Simulation summary

Task: estimate the r²SCAN result for tetragonal PaFeRu2 (I4/mmm, No. 139).
Answer: D_calc 12.63 g/cm³, decomposition energy (negative if stable) 156 meV atom⁻¹, E_coh 6.11 eV per atom and N(EF) 0.56 per eV per atom

Task: estimate the r²SCAN result for hexagonal LuNb3O6 (P-62m, No. 189).
Answer: D_calc 7.27 g/cm³, decomposition energy (negative if stable) 5 meV atom⁻¹ and E_coh 7.00 eV per atom